| Crystal | System | Method | Remark | C_Q (e²qQ/h) of ⁷¹Ga [MHz] | η (EFG) |
|---|---|---|---|---|---|
| a-InGaZnO$_4$ obtained at a quenching rate of 3 K ps⁻¹ | Ga atom (bonded to 5 O; to 6 O without the defect; 2.33 Å from the defect) at an O vacancy holding one H (charge -1; as H on metal; the missing O was bonded to 2 In, 1 Ga and 1 Zn; nearest metals In at 1.3 Å, In at 2.1 Å, Ga at 2.3 Å, Zn at 2.7 Å and Ga at 3.4 Å) | r2SCAN | such values missed their lab check; a learned potential made the glass; metals trap two of the electrons, and in HSE06 such forms are almost never as stable as charge +1 | -11.1 | 0.79 |